crystal, space group, case, functional, remark, result
"amorphous mixed oxide of indium, gallium and zinc in the atomic proportions 3:1:1", -, "O atom (bonded to 2 In and 1 Ga at 1.86 to 2.24 Å), defect-free, melt-quenched sample 6", r2SCAN with semicore states, such values missed their lab check; a learned potential made the glass, nuclear quadrupole coupling constant C_Q of ¹⁷O 2.57 MHz
HfZrO4, Pc, "Ta on Hf's site next to interstitial H, polar orthorhombic phase, Hf and Zr in alternate (001) planes, charge -2", DFT-r2SCAN, such values missed their lab check, "O 1s binding energy shift from the defect-free crystal in the initial-state approximation, for one atom 1.9 Å from the defect centre (lower value of 2 site types at this distance) -0.04 eV; O 1s BE shift vs. defect-free bulk in the initial-state approximation (single atom 1.9 Å from the defect centre, higher-valued of 2 environments at this distance) 0.02 eV; initial-state ΔBE(O 1s) vs. defect-free crystal (single atom at r = 2.0 Å from defect center) -0.26 eV; O 1s binding energy shift from the defect-free crystal in the initial-state approximation, for one atom 2.8 Å from the defect centre (lower value of 2 site types at this distance) -0.41 eV; O 1s BE shift vs. defect-free bulk in the initial-state approximation (single atom 2.8 Å from the defect centre, higher-valued of 2 environments at this distance) -0.12 eV; O 1s binding energy shift from the defect-free crystal in the initial-state approximation, for one atom 3.0 Å from the defect centre (lower value of 2 site types at this distance) -0.37 eV"
reaction Rh(acac)(cod)* + O* → Rh(acac)* + cyclo[CH(O)CH2CH2CHCHCH2CH2CH]* on Rh(111) precovered with 5.1 O per nm², -, "1.57 nm² cell, acac: acetylacetonate, cod: 1,5-cyclooctadiene", harmonic transition-state theory on RPBE//rev-vdW-DF2, "the barrier may be far too high, as the path may not begin at the reactant's lowest pose; the path may rise further; only an estimate, as no saddle converged; may be too fast, as any rise to the separated fragments isn't counted", "log10 of the site-normalized forward rate constant in s⁻¹ at unit coverages, 200 °C -20.3; log10 of the site-normalized forward rate constant in s⁻¹ at unit coverages, 300 °C -14.5; log10 of the site-normalized forward rate constant in s⁻¹ at unit coverages, 400 °C -10.4"
TiAl3, #139, "migration of the He interstitial, direction of maximum diffusivity, which lies in the (001) plane", PBEsol + harmonic transition-state theory on rescaled r2SCAN geometries and vibrations, "not checked against measurements; most of the impurity would be trapped at vacancies, so a measured diffusivity would be lower", "log10 of the diffusion coefficient in m²/s at 100 °C -15.2; log10 of the diffusion coefficient in m²/s at 400 °C -10.7; log10 of the diffusion coefficient in m²/s at 800 °C -8.5; effective activation energy of diffusivity, −k_B d(ln D)/d(1/T), at 400 °C 0.76 eV; log₁₀ of the diffusivity prefactor in m²/s at 400 °C -4.9"
"Si(111), with one H on each top Si atom, then modified (added H: 10.4 per nm²)", -, "recoil ejection of H from the surface, kick along the outward normal to the H atom, which has 1 H-Si bond to the surface and is outermost, 1.15 nm² cell at 0 K", r2SCAN molecular dynamics, not checked against measurements, "residual outward E_k of escaped H (est., E_recoil = 3.809 eV) 0.08 eV; residual outward E_k of escaped H (est., E_recoil = 5.421 eV) 1.73 eV"
antipolar Pbca polymorph of ZrO2 containing 6.25% lanthanum in its cation sublattice and 3.12% hydrogen in its anion sublattice, -, "fully relaxed, single Zr30La2O62H2 SQS", HSE06 on r2SCAN+rVV10 geometries, not checked against measurements, theoretical band gap (counting any defect levels) 5.2 eV
reaction Ti(CH3CH(CH3)O)3* → Ti(CH3CH(CH3)O)2* + CH3CH(CH3)O* on Si/Ti-terminated Ti5Si3(0001), -, -, rev-vdW-DF2, this method puts whole depositions too far uphill; the program warned about an electronic state, ΔE_r (each adsorbed species calculated separately) -0.69 eV
monoclinic HfO2, #14, "Hf-site Os, charge +1, spin 3/2, about C1 symmetry, nucleus: O with 1 Os at 2.05 Å and 3 Hf at 2.18 to 2.33 Å, 2.05 Å from the atom with the most spin", DFT-HSE06, -, local p-channel spin population (PAW-sphere projection) 0.051 electrons
dissociation of adsorbed CH3CH2OH into adsorbed CH3CH2O and H on CH2CHCH2-precovered Ru(0001) (2.9 CH2CHCH2 per nm²), -, A = 1.02 nm², optB88-vdW//rev-vdW-DF2, not checked against measurements, ΔE_r (each adsorbed species calculated separately) -0.70 eV
"initially bare InP(110), after adsorbing 12.2 I per nm²", -, 1.47 nm² cell, r2SCAN+rVV10, "a lower structure may exist; a rebuilt layer, which a real surface needn't reach; from a provisional projection", "ICOHP before modification, averaged over the intact back bonds between In and lifted surface P bound to 1 added I -5.07 eV; mean ICOHP per surviving P–In back bond on the modified surface (lifted surface P bonded to 1 of the added I atoms) -4.32 eV"
the aqueous cleavage of the Ge-Si bond of GeH2(SiH3)-SiH3 (a cluster model of SiGe) by HF2⁻, -, "2 further explicit waters, etchant at 1 mol/L, direct path with no adduct", ωB97M-V/C-PCM//B3LYP-D4, this method missed its lab check, "Gibbs free energy of the reactant complex relative to the separated reactants at 25 °C 32.5 kJ mol⁻¹; Gibbs energy of activation Δ‡G at 25 °C referenced to the separated reactants (Ge–F bond making, Ge–Si bond breaking, hydrogen transfer) 161.3 kJ mol⁻¹; Gibbs free energy of the product complex relative to the separated reactants at 25 °C 18.6 kJ mol⁻¹"
ordered In0.25Al0.75P, #215, "In-site Ag, alloy with ordered site occupancies", DFT-HSE06, less sure for a partly filled d or f shell; the host's gap may be too narrow, transition level ε(+1/0) measured from the VBM 0.21 eV; transition level ε(+1/0) measured down from the CBM 2.20 eV; transition level ε(0/-1) measured from the VBM 0.73 eV; transition level ε(0/-1) measured down from the CBM 1.67 eV; transition level ε(-1/-2) measured from the VBM 1.22 eV; transition level ε(-1/-2) measured down from the CBM 1.18 eV